Task: estimate the rev-vdW-DF2 result for *CH3CH2OH → *CH3CHOH + *H on Ir(111) predosed with chlorine to 7.8 atoms nm⁻² (periodic surface cell of 1.03 square nanometres) (remark: this method missed its lab check on clean surfaces' barriers; the search may have missed a lower arrangement of the layer; the barrier may be too low, as DFT didn't follow the whole path).
Answer: reverse activation barrier from the separately adsorbed products 0.27 eV and energy of the transition state relative to the gas-phase reactant 0.33 eV

Q: What does r2SCAN+rVV10//rev-vdW-DF2 give for Al(CH3)3* ⟶ Al(CH3)2* + CH3* on Al-terminated θ-CuAl2(001) with an hfac areal density of 2.2 per nm² (1.83 nm² cell, hfac: hexafluoroacetylacetonate) (remark: the same calculation in rev-vdW-DF2 missed its lab check on clean surfaces' barriers; the layer rearranges into a lower form than its reference; the surface itself rearranges; the layer has a lower arrangement that the search missed; counts from the reactant's rearranged layer; the search may have missed a lower arrangement of the layer)?
A: The reverse activation barrier from the separately adsorbed products is 1.06 eV.

Task: estimate the optB88-vdW//rev-vdW-DF2 result for SiH2Cl2* → SiHCl2* + H* on Co/Si-terminated CoSi(100) with 2.6 acac per nm² (1.56 nm² cell, acac: acetylacetonate) (remark: the same calculation in rev-vdW-DF2 missed its lab check on clean surfaces' barriers).
Answer: reverse activation barrier from the separately adsorbed products 1.07 eV

Task: estimate the r2SCAN+rVV10//rev-vdW-DF2 result for the surface reaction CH3OH(ads) → CH3(ads) + OH(ads) on CO-covered Rh(211) (9.4 CO per nm²) (periodic surface cell of 1.07 square nanometres) (remark: the same calculation in rev-vdW-DF2 missed its lab check on clean surfaces' barriers; the layer rearranges into a higher form than its reference, and a lower one may exist; the slab's lower magnetic state isn't used).
Answer: reverse activation barrier from the separately adsorbed products 1.71 eV